Computed values

* Si2GeO6 (space group C222), -0.8% biaxial strain in the (001) plane: BLYP CBM effective mass 1.35 m₀